Computed values

## AlCl₃ on Si(100)(2×1) with a single OH and a single H on each dimer, the OH groups aligned on one side of the row, 0.85 intact molecules per nm²
r2SCAN+rVV10 results
VL shift upon adsorption: 0.94 eV